According to optB88-vdW, tetragonal potassium scandium zirconium oxide KScZr2O6 (P4/mmm, no. 123) (remark: doubtful) has an effective mass of electrons of 0.85 m_0.
According to DFT-r2SCAN, monoclinic Ge2Si3 (C2/m, no. 12) (+1% biaxial strain in the (001) plane) has an effective mass of electrons of 0.26 m_0.
At the DFT (LDA) level, BaSrZr2O6 (P4/mmm) (-1.5% biaxial strain in the (001) plane) shows an effective mass of electrons of 0.46 m_0.
According to DFT-PBE, tetragonal ZrSi4C5 (I-4, no. 82) has an effective mass of electrons of 0.86 m_0.
According to PW91, rhombohedral lithium tantalum niobium oxide Li2TaNbO6 (R-3, no. 148) has an effective mass of electrons of 0.60 m_0.
At the DFT-PBE level, YSc2In3N6 (Cm) (-2.4% biaxial strain in the (001) plane) (remark: doubtful) shows an effective mass of electrons of 0.22 m_0.
According to AM05, cubic rubidium nickel fluoride Rb2NiF6 (Fm-3m, no. 225) has an effective mass of electrons of 3.80 m_0.
At the r²SCAN+rVV10 level, trigonal Ga8TeSe7 (P3m1, no. 156) (-2.4% biaxial strain in the (0001) plane) shows an effective mass of electrons of 0.35 m_0.
According to DFT-PBE, monoclinic GeSn2N4 (P21/m, no. 11) has an effective mass of electrons of 0.16 m_0.
According to DFT-PBEsol, rhombohedral indium aluminum oxide InAlO3 (R3c, no. 161) has an effective mass of electrons of 0.28 m_0.
According to DFT (LDA), layered Li2MnO3 (remark: doubtful) has an effective mass of electrons of 3.31 m_0.
At the DFT-r2SCAN level, monoclinic Ga3AlB2N6 (Cm, no. 8) shows an effective mass of electrons of 0.37 m_0.
According to PBE+D3(BJ), trigonal Cd4S3Se (P3m1, no. 156) has an effective mass of electrons of 0.11 m_0.
At the rev-vdW-DF2 level, 3R-MoSSe (R3m) (-2% uniaxial strain along [11-20]) (remark: doubtful) shows an effective mass of electrons of 0.61 m_0.
According to DFT-PBEsol, tetragonal sodium bismuth sulfide NaBiS2 (I41/amd, no. 141) (+2% biaxial strain in the (001) plane) has an effective mass of electrons of 0.15 m_0.
At the DFT-r2SCAN level, cubic sodium silver oxide Na3AgO (Pm-3m, no. 221) shows an effective mass of electrons of 0.22 m_0.
At the DFT-PBEsol level, scheelite-type SrWO4 (-3% biaxial strain in the (001) plane) (remark: doubtful) shows an effective mass of electrons of 3.51 m_0.
At the PBE+D3(BJ) level, Ge3Si3N8 (P-6) (+3% uniaxial strain along [0001]) shows an effective mass of electrons of 0.40 m_0.
According to PBEsol+D3(BJ), rhombohedral Mg2SSe (R-3m, no. 166) (-2.4% biaxial strain in the (11-20) plane) has an effective mass of electrons of 0.31 m_0.
According to DFT-PBE, orthorhombic copper bismuth sulfide CuBiS2 (Pnma, no. 62) (+3.6% biaxial strain in the (001) plane, other dimensions held) has an effective mass of electrons of 0.38 m_0.
According to DFT-PBE, tetragonal tin zirconium titanium oxide Sn2ZrTiO6 (P4mm, no. 99) has an effective mass of electrons of 0.35 m_0.
According to DFT (LDA), Pb3HfTi2O9 (Cmmm) (at 8 GPa) has an effective mass of electrons of 0.65 m_0.
According to DFT-PBE, elpasolite Rb2NaYF6 has an effective mass of electrons of 0.52 m_0.
At the PBE+D3(BJ) level, orthorhombic Mo2S3Te (Imm2, no. 44) (-0.8% uniaxial strain along [100]) (remark: doubtful: the gap is so narrow that the bands may be inverted) shows an effective mass of electrons of 0.65 m_0.